Computed values

We ran r²SCAN+rVV10 on a S atom occupying a B lattice site in hexagonal RhB (P6₃/mmc, #194) (1 in every 16 substituted) (remark: doubtful: it includes the strain energy of another functional's geometry) and found that its energy of substitution is 2.85 eV.
When a neutral Ga vacancy in zinc-blende GaAs (F-43m) (32-atom cell, Ga-rich) is calculated with SevenNet-l3i5+D3(BJ) (machine-learned potential), the energy of formation is 2.12 eV.
When rhombohedral Sn₂SSe (11-20) (R-3m, #166) (film thickness 6.2 Å) is calculated with MS2, the work function is 4.12 eV.
We ran DFT (PBEsol) on delafossite CoPdO₂ (11-20) (R-3m, #166) (film thickness 7.2 Å) (remark: doubtful: it includes the strain energy of another functional's geometry) and found that its surface formation energy is 1.74 J m-2.